Simulation summary

1. silver gallium telluride (AgGaTe2) (space group I-42d): hybrid DFT (HSE06) net magnetic moment μ 0.0 Bohr magnetons per atom